Computed values

## cubic Mg2SiSe4 (space group Fd-3m, cubic)
LDA results
average volume per atom: 21.7 Å³ per atom

## orthorhombic TiZnCu2S2Se2 (space group Fmm2, orthorhombic)
HSE06 results
theoretical band gap E_g: 1.35 eV

## Mg2Ga2Te2Se3 (space group P-3m1)
LDA results
bulk elastic modulus: 41 GPa

## tetragonal FeSi5 (space group I4/mcm, tetragonal), -2% (001) biaxial strain
CHGNet 0.3.0 (machine-learned potential) results
E_strained − E_unstrained: 5.052 meV/atom
average in-plane stress (tensile positive): -3.070 GPa